Computed values

interstitial O near the interface of monoclinic HfO2(001) on amorphous SiO2, 6.3 Å into the monoclinic HfO2 from interface 1, bonded to 3 Hf + 1 O at charge +2, bonded to 3 Hf at charge -2 | HSE06 (remark: one site in one model; a metastable level; this method missed its lab check) | transition level above valence band of monoclinic HfO2 (+2/+1) 1.77 eV | transition level below conduction band of monoclinic HfO2 (+2/+1) 3.92 eV | transition level above valence band of amorphous SiO2 (+2/+1) 2.33 eV | transition level below conduction band of amorphous SiO2 (+2/+1) 5.14 eV | transition level above valence band of monoclinic HfO2 (+1/0) 1.14 eV | transition level below conduction band of monoclinic HfO2 (+1/0) 4.54 eV